{"compound": "β-gallium sesquioxide", "system": "Cu_i, 1E20 defects/cc, defect charge +1, free-carrier scattering off", "method": "PBEsol (partly with r²SCAN force constants) + T-matrix and Boltzmann transport", "remark": "the same calculation in r2SCAN missed its lab check on dopants that give free carriers; the defect's scattering is probably a little low; the longest shear waves are probably too slow", "⟨τ_ph-def⁻¹⟩ at 1 THz (IFC perturbation only) [ns⁻¹]": 0.39}
{"compound": "aluminium nitride", "system": "Ir_Al, 1E20 defects/cc, defect charge +2, free-carrier scattering off", "method": "PBEsol (partly with r²SCAN force constants) + T-matrix and Boltzmann transport", "remark": "the same calculation in r2SCAN missed its lab check on dopants that give free carriers; the defect's scattering is probably a little low; from a small supercell, whose images affect the defect strongly", "⟨τ_ph-def⁻¹⟩ at 2 THz (IFC perturbation only) [ns⁻¹]": 0.83, "⟨τ_ph-def⁻¹⟩ at 3 THz (IFC perturbation only) [ns⁻¹]": 6.6, "⟨τ_ph-def⁻¹⟩ at 4 THz (IFC perturbation only) [ns⁻¹]": 55, "⟨τ_ph-def⁻¹⟩ at 6 THz (IFC perturbation only) [ns⁻¹]": 84, "⟨τ_ph-def⁻¹⟩ at 8 THz (IFC perturbation only) [ns⁻¹]": 95, "⟨τ_ph-def⁻¹⟩ at 12 THz (IFC perturbation only) [ns⁻¹]": 110}
{"compound": "rutile tin(IV) oxide", "space_group": "P42/mnm, no. 136", "system": "Ti_Sn, defect conc. 1E20/cm³, charge 0", "method": "HSE06 (partly with r²SCAN force constants) + T-matrix and Boltzmann transport", "remark": "the same calculation in r2SCAN missed its lab check", "⟨τ_ph-def⁻¹⟩ at 1.5 THz (IFC perturbation only) [ns⁻¹]": 0.074, "⟨τ_ph-def⁻¹⟩ at 2 THz (IFC perturbation only) [ns⁻¹]": 0.40, "⟨τ_ph-def⁻¹⟩ at 3 THz (IFC perturbation only) [ns⁻¹]": 41, "⟨τ_ph-def⁻¹⟩ at 4 THz (IFC perturbation only) [ns⁻¹]": 36, "⟨τ_ph-def⁻¹⟩ at 6 THz (IFC perturbation only) [ns⁻¹]": 16, "⟨τ_ph-def⁻¹⟩ at 8 THz (IFC perturbation only) [ns⁻¹]": 52}
{"compound": "aluminium arsenide", "system": "Zn_Al, 1E20 defects/cc, defect charge -1, free-carrier scattering off", "method": "r²SCAN + T-matrix and Boltzmann transport", "remark": "this method missed its lab check on dopants that give free carriers; the defect's scattering is probably a little low", "⟨τ_ph-def⁻¹⟩ at 0.5 THz (IFC perturbation only) [ns⁻¹]": 0.0015, "⟨τ_ph-def⁻¹⟩ at 1 THz (IFC perturbation only) [ns⁻¹]": 0.025, "⟨τ_ph-def⁻¹⟩ at 1.5 THz (IFC perturbation only) [ns⁻¹]": 0.16, "⟨τ_ph-def⁻¹⟩ at 2 THz (IFC perturbation only) [ns⁻¹]": 1.1, "⟨τ_ph-def⁻¹⟩ at 3 THz (IFC perturbation only) [ns⁻¹]": 22, "⟨τ_ph-def⁻¹⟩ at 4 THz (IFC perturbation only) [ns⁻¹]": 18}